First-principles data

With LDA, we obtain for a trigonal Sn2AgAu(10-10) slab [#164] (3.7 Å film) an average nearest-neighbor distance of 2.686 angstrom, a vertical distance between the film's topmost and bottommost nuclei of 1.746 angstrom and a min. internuclear distance of 2.680 angstrom.
Calculations on a hexagonal AgLi(10-10) slab [#194] (10.2 Å film) with PBE yield an average nearest-neighbor distance of 2.726 angstrom, a vertical distance between the film's topmost and bottommost nuclei of 9.825 angstrom and a min. internuclear distance of 2.623 angstrom.
Calculations on the (010) surface of NbW2Mo2 [Fmm2] (6.7 Å film) with PBEsol yield an average nearest-neighbor distance of 2.685 angstrom, a vertical distance between the film's topmost and bottommost nuclei of 4.648 angstrom and a min. internuclear distance of 2.658 angstrom.
With PBE, we obtain for a trigonal AlInScN3(11-20) slab [#156] (7.9 Å film) an average nearest-neighbor distance of 2.072 angstrom, a vertical distance between the film's topmost and bottommost nuclei of 6.645 angstrom and a min. internuclear distance of 1.902 angstrom.
With PBE, we obtain for a rhombohedral Ga5P3As2(11-20) slab [#160] (4.0 Å film) an average nearest-neighbor distance of 2.340 angstrom, a vertical distance between the film's topmost and bottommost nuclei of 2.632 angstrom and a min. internuclear distance of 2.307 angstrom.
Calculations on a two-dimensional crystal of monoclinic YCI [#12] (2 layers) with PBE+D3(BJ) yield an average nearest-neighbor distance of 2.245 angstrom, a vertical distance between the top and bottom atoms of 17.35 angstrom and a mean interlayer distance of 10.39 angstrom.
With PBEsol, we obtain for a cubic In2RuLi(1 1 0) slab [#225] (11.4 Å film) an average nearest-neighbor distance of 2.737 angstrom, a vertical distance between the film's topmost and bottommost nuclei of 9.353 angstrom and a min. internuclear distance of 2.664 angstrom.
Calculations on an orthorhombic Al4GaSb5(1 0 0) slab [#44] (6.5 Å film) with r2SCAN yield an average nearest-neighbor distance of 2.657 angstrom, a vertical distance between the film's topmost and bottommost nuclei of 4.865 angstrom and a min. internuclear distance of 2.636 angstrom.
Calculations on a two-dimensional crystal of As4Se5S with PBE yield an average nearest-neighbor distance of 2.389 angstrom, a vertical distance between the top and bottom atoms of 2.877 angstrom, a lattice constant b of 11.86 angstrom, a mean S–neighbor distance (2 nearest neighbors) of 2.311 angstrom and a mean Se–neighbor distance (2 nearest neighbors) of 2.440 angstrom.
Calculations on a cubic In2Pt(1 1 0) slab [#225] (11.3 Å film) with PBEsol yield an average nearest-neighbor distance of 2.733 angstrom, a vertical distance between the film's topmost and bottommost nuclei of 9.066 angstrom and a min. internuclear distance of 2.704 angstrom.
Calculations on the (11-20) surface of Pb2SnS2Se [P3m1] (6.4 Å film) with PBE yield an average nearest-neighbor distance of 2.654 angstrom, a vertical distance between the film's topmost and bottommost nuclei of 4.163 angstrom and a min. internuclear distance of 2.531 angstrom.
With PBEsol, we obtain for a (001) film of K (about 8 Å thick, with Pb for the outermost K) an average nearest-neighbor distance of 3.195 angstrom, a vertical distance between the top and bottom atoms of 2.832 angstrom and a nearest-neighbour distance from a substitution site to the rest of the slab of 3.921 angstrom.
Calculations on the (11-20) surface of Ge6SiC [P3m1] (3.8 Å film) with PBEsol yield an average nearest-neighbor distance of 2.186 angstrom, a vertical distance between the film's topmost and bottommost nuclei of 2.748 angstrom and a min. internuclear distance of 1.879 angstrom.
Calculations on a trigonal In2PSb(11-20) slab [#156] (8.7 Å film) with PBEsol yield an average nearest-neighbor distance of 2.590 angstrom, a vertical distance between the film's topmost and bottommost nuclei of 7.632 angstrom and a min. internuclear distance of 2.499 angstrom.
Calculations on the (100) surface of TiNiGeSi [Pmn21] (3.8 Å film) with r2SCAN yield an average nearest-neighbor distance of 2.403 angstrom, a vertical distance between the film's topmost and bottommost nuclei of 2.426 angstrom and a min. internuclear distance of 2.322 angstrom.
Calculations on a two-dimensional crystal of Si5GeP6 with r2SCAN yield an average nearest-neighbor distance of 2.269 angstrom, a vertical distance between the top and bottom atoms of 4.745 angstrom, a cell parameter a of 3.534 angstrom, a lattice constant b of 20.56 angstrom, a mean Ge–neighbor distance (4 nearest neighbors) of 2.344 angstrom and a mean Si–neighbor distance (4 nearest neighbors) of 2.292 angstrom.